Calculated properties

Within r2SCAN+rVV10, Sn3Si3C4Ge2 (P3m1) is found to have a DOS within ~0.4 eV of EF of 0.264 states/eV per atom.
Within PBE, TiCrO3 (R32, rhombohedral) is found to have a net spin moment of 0.40 μB/atom.